| compound | symmetry | system | functional | result |
|---|---|---|---|---|
| IrSiTe | P2_1/c | - | HSEsol | theoretical band gap 1.59 eV |
| In3Ga2Al3As8 | P222 | neutral vacant As site (next to 2 Al, 1 Ga and 1 In), 32-atom supercell | r²SCAN | mean radial shift ⟨Δr⟩ of the defect's first neighbours (negative if inward) -0.146 angstrom; maximum host-atom displacement 0.909 angstrom |